First-principles data

Compound, Symmetry, Method, Theoretical band gap E_g [eV]
Li₂ThBr₆, "P-31m, No. 162", r2SCAN+rVV10+SOC, 4.23